Calculated properties

Formula	Symmetry	System	Functional	Result
Bi4As2Se3	P-3m1	-3% strain applied along the [1-100] axis	SevenNet-l3i5+D3(BJ) (machine-learned potential)	strain energy per atom 3.453 meV atom⁻¹; uniaxial stress σ (positive in tension) -1.322 GPa
BaSrAg2P2	P-3m1	-3.6% (0001) biaxial strain, out-of-plane dimension fixed	GGA-PBEsol	strain energy per atom 38.51 meV atom⁻¹; average in-plane stress (tensile positive) -7.592 GPa
AuC2N3	Cmcm	ε_biax = +2.4% in the (001) plane	r2SCAN+D3(BJ)	strain energy per atom 1.616 meV atom⁻¹; average in-plane stress (tensile positive) 0.730 GPa
AgZn2GaSe4	I-42m	-1.2% uniaxial strain along [110]	GGA-PBEsol	strain energy per atom 0.715 meV atom⁻¹; uniaxial stress σ (positive in tension) -0.819 GPa
MgHg6Se5Te2	R3m	ε_biax = -2.4% in the (0001) plane	GGA-PBEsol	strain energy per atom 8.751 meV atom⁻¹; average in-plane stress (tensile positive) -1.946 GPa
GeC	R-3m	+3% (10-10) biaxial strain, out-of-plane dimension fixed	OFR2	strain energy per atom 25.75 meV atom⁻¹; average in-plane stress (tensile positive) 11.00 GPa
BeGeN2	I-42d	+2.4% biaxial strain in the (001) plane	LDA	strain energy per atom 10.48 meV atom⁻¹; average in-plane stress (tensile positive) 7.905 GPa
Ga2NAs	P3m1	+0.5% biaxial strain in the (11-20) plane	GGA-PBEsol	strain energy per atom 0.237 meV atom⁻¹; average in-plane stress (tensile positive) 0.755 GPa
Pb3SnSe4	R-3m	ε_biax = -1% in the (0001) plane	LDA	strain energy per atom 1.469 meV atom⁻¹; average in-plane stress (tensile positive) -0.882 GPa
BeLiVO4	I-4	ε_biax = +1.5% in the (100) plane	r²SCAN	strain energy per atom 1.962 meV atom⁻¹; average in-plane stress (tensile positive) 1.886 GPa
beta-TeO3	-	-1.6% strain applied along the [0001] axis	GGA-PBEsol	strain energy per atom 1.665 meV atom⁻¹; uniaxial stress σ (positive in tension) -2.755 GPa
CdAlSbSe	R3m	ε_biax = -2.4% in the (0001) plane	PET-OMat-S (machine-learned potential)	strain energy per atom 10.07 meV atom⁻¹; average in-plane stress (tensile positive) -2.296 GPa
ordered InTe0.5S0.5	Pmn2_1	-1% strain applied along the [001] axis	PET-OMat-S (machine-learned potential)	strain energy per atom 0.566 meV atom⁻¹; uniaxial stress σ (positive in tension) -0.542 GPa
Cu2Ga2STe3	C2	+2% biaxial strain in the (001) plane, other dimensions held	PET-MAD-S 1.6 (machine-learned potential)	strain energy per atom 8.006 meV atom⁻¹; average in-plane stress (tensile positive) 2.449 GPa
CsAcSeTe	R3m	-0.8% strain applied along the [0001] axis	r2SCAN+D3(BJ)-ATM	strain energy per atom 0.297 meV atom⁻¹; uniaxial stress σ (positive in tension) -0.281 GPa
Cd2STe	P-4m2	+1.2% uniaxial strain along [100]	LDA	strain energy per atom 0.555 meV atom⁻¹; uniaxial stress σ (positive in tension) 0.578 GPa